monoclinic RbBiO2 (C2/c, #15)
functional: DFT-r2SCAN
theoretical VBM–CBM gap: 2.44 eV

orthorhombic CaY2Ge4O12 (Cmme, #67)
functional: DFT-r2SCAN
elastic shear modulus: 61 GPa
Young modulus: 158 GPa